Calculations on neutral Co on the Si site (Co<sub>Si</sub>) in fluorite-type cobalt disilicide (Fm-3m, no. 225) (24-atom supercell) with GGA-PBE yield a density of states within about 0.4 eV of the Fermi energy of 0.426 states/eV per atom, a degree of spin polarisation around E<sub>F</sub> of -0.78 %, a total spin magnetic moment of the cell of 1.075 μB and a largest local magnetic moment (spin contribution) of 0.876 μB.
Calculations on the (001) surface of rock-salt SnAs (Fm-3m) (17.1 Å film) with RPBE+D3 yield a calculated band gap of 0.0 eV.